Simulation summary

Compound; Case; Functional; Remark; Stretched Mo-I bond length in the TS geometry (bond breaking) [Å]; net atomic Bader charges summed over the adsorbate in the transition state [e]; ZPE correction to Ea,fwd [eV]
elementary step MoI4* → MoI3* + I* on O-covered Mo(110) with 10.7 preadsorbed O atoms per nm²; slab cell with a surface area of 1.12 nm²; rev-vdW-DF2; "the layer has a lower arrangement that the search missed; the saddle has no imaginary mode on a rigid slab; the layer rearranges into a higher form than its reference, and a lower one may exist"; 3.66; 0.19; -0.01